Calculated properties

gaseous MoCl4(NEtMe)⁺, singlet, cation of: tetrachloro(ethylmethylamido)molybdenum | ωB97X-D3(BJ) (remark: the ion is at best metastable) | largest Cl-Mo-N angle: 119 degrees
gaseous MoCl4(NCMe)2⁺, doublet, cation of: bis(acetonitrile)tetrachloromolybdenum | ωB97X-D3(BJ) | largest Cl-Mo-N angle: 179 degrees | N-Mo-N angle: 91 degrees
gaseous MoCl4(NCMe)⁺, doublet, cation of: (acetonitrile)tetrachloromolybdenum | ωB97X-D3(BJ) | largest Cl-Mo-N angle: 180 degrees
gaseous MoO2Cl2(NHMe2)⁻, doublet, anion of: dichloro(dimethylamine)dioxomolybdenum | ωB97X-D3(BJ) | largest Cl-Mo-N angle: 175 degrees | smallest Cl-Mo-O angle: 98 degrees | largest Cl-Mo-O angle: 120 degrees | N-Mo-O angle: 84 degrees | O-Mo-O angle: 121 degrees
gaseous MoCl5(NHMe2), name: pentachloro(dimethylamine)molybdenum | ωB97X-D3(BJ) | largest Cl-Mo-N angle: 172 degrees